Calculated properties

compound  symmetry  case  theory  remark  result
Ir4Zn5(110) surface  I4/mmm, no. 139  11.2 Å thin film  DFT-HSE06  -  E_vac − EF 5.0 eV
TiTe5  Cmcm, no. 63  -  DFT-r2SCAN  doubtful  electronic density of states near the Fermi level (within about 0.4 eV) 0.227 states/eV per atom
L12 MnNi3  -  Ga dopant on a Ni site, site fraction 1/24  DFT-PBEsol  -  substitution energy -0.9 eV
Ca3FeN3  P6_3/m, no. 176  neutral interstitial Ca, supercell size: 28 atoms  DFT (LDA)  -  electronic density of states near the Fermi level (within about 0.4 eV) 0.438 states/eV per atom; total spin magnetic moment of the cell 0.002 μB; maximum local spin moment 2.641 μB